Calculations on substitutional Ti on an Hf site near the amorphous HfO₂/amorphous SiO₂ interface (interface 2, depth 0.4 Å into a-HfO₂, 7 oxygen neighbors) with hybrid DFT (HSE06) (remark: one site in one model) yield a net spin moment (charge state 0) of 0.00 μB, a length of the Ti atom's shortest bond, to O (charge state 0) of 1.78 Å and an intrinsic atomic orbital (IAO) charge of the Ti atom (charge state 0) of 1.59 e. With hybrid DFT (HSE06), we obtain for aluminum on the zinc site with added hydrogen near the interface of a-Al₂O₃ on a-InGaZn₄O₇ (distance from interface 1 into the amorphous InGaZn₄O₇: 0.1 Å) (remark: one site in one model; the passivant doesn't stay bonded at the defect; its depth differs with its charge) a net spin moment (charge state +2) of 0.00 μB. With hybrid DFT (HSE06), we obtain for interstitial H near the interface of amorphous SiO2 on amorphous InGaZnO4 (1.0 Å into the amorphous InGaZnO4 from interface 1, bonded to 1 O at charge +1, bonded to 2 Ga at charge -1) (remark: one site in one model) a net spin moment (charge state 0) of 1 μB, an intrinsic atomic orbital (IAO) charge of the H atom (charge state 0) of 0.01 e and a largest Hirshfeld spin of one atom, on H (charge state 0) of 0.46 μB. Calculations on a C vacancy near the interface of SiO2 on 4H-SiC(1-100) (at a depth of 5.6 Å in the 4H-SiC from interface 1, site bound to 4 Si) with hybrid DFT (HSE06) (remark: one site in one model) yield a net spin moment (charge state 0) of 0.00 μB and a shortest distance across the vacancy, Si-Si (charge state 0) of 2.62 Å. With hybrid DFT (HSE06), we obtain for V_O with 2 N substituting for 2 adjacent O, near the amorphous Al₂O₃/amorphous InGaZnO₄ interface (distance from interface 2 into the amorphous Al₂O₃: 0.4 Å) (remark: one site in one model) a net spin moment (charge state +3) of 1 μB and a largest Hirshfeld spin of one atom, on N (charge state +3) of 0.51 μB. With hybrid DFT (HSE06), we obtain for Al substitutional at the Mo site of freestanding single-layer 2H-MoSe₂ (remark: the spin is unsure; such sites, shapes and spins missed their lab check) a net spin moment (charge +1) of 2 μB, a net spin moment (charge 0) of 3 μB and a net spin moment (charge -1) of 2 μB. Calculations on the O-centered Al₂O dangling bond near the monolayer MoS₂–amorphous Al₂O₃ interface after H addition (distance from interface 1 into the amorphous Al₂O₃: 1.2 Å) with HSE06+D3(BJ) (remark: one site in one model) yield a net spin moment (charge state 0) of 0.00 μB. With hybrid DFT (HSE06), we obtain for In on Hf's site near the interface of amorphous HfO2 on amorphous InGaZn4O7 (0.7 Å into the amorphous HfO2 from interface 1, at a site bonded to 5 O) (remark: one site in one model) a net spin moment (charge state +1) of 0.00 μB, a length of the In atom's shortest bond, to O (charge state +1) of 2.025 Å and an intrinsic atomic orbital (IAO) charge of the In atom (charge state +1) of 1.14 e. With hybrid DFT (HSE06), we obtain for Mn substitutional at the S site of freestanding single-layer 2H-WS₂ (remark: such sites, shapes and spins missed their lab check) a net spin moment (charge +1) of 4 μB, a distance from the Mn atom to its nearest neighbour, S (charge +1) of 2.69 Å, a Bader charge of the Mn atom (charge +1) of 0.84 e, a distance from the Mn atom to its nearest neighbour, W (charge 0) of 2.69 Å, a Bader charge of the Mn atom (charge 0) of 0.73 e and a distance from the Mn atom to its nearest neighbour, W (charge -1) of 2.66 Å. Calculations on an O vacancy near the interface of HfSiO4 on Si(001) (0.4 Å into the amorphous HfSiO4 from interface 1, the upper (001) face of Si against HfSiO4, at a site bonded to 1 Hf + 1 Si) with hybrid DFT (HSE06) (remark: one site in one model) yield a net spin moment (charge state +1) of 1 μB, a shortest distance across the vacancy, Si-Hf (charge state +1) of 3.16 Å and a largest Hirshfeld spin of one atom, on Si (charge state +1) of 0.34 μB. Calculations on P on N's site in free-standing monolayer h-BN with hybrid DFT (HSE06) (remark: such sites, shapes and spins missed their lab check) yield a net spin moment (charge 0) of 0.0 μB, a distance from the P atom to its nearest neighbour, B (charge 0) of 1.88 Å, a Bader charge of the P atom (charge 0) of -0.61 e, a net spin moment (charge -1) of 1 μB, a distance from the P atom to its nearest neighbour, B (charge -1) of 1.91 Å and a Bader charge of the P atom (charge -1) of -0.67 e. Calculations on Se substitutional at the Te site of freestanding single-layer 2H-MoTe₂ with hybrid DFT (HSE06) (remark: such sites, shapes and spins missed their lab check) yield a net spin moment (charge 0) of 0.0 μB, a distance from the Se atom to its nearest neighbour, Mo (charge 0) of 2.52 Å, a Bader charge of the Se atom (charge 0) of -0.62 e, a distance from the Se atom to its nearest neighbour, Mo (charge -1) of 2.53 Å and a Bader charge of the Se atom (charge -1) of -0.64 e.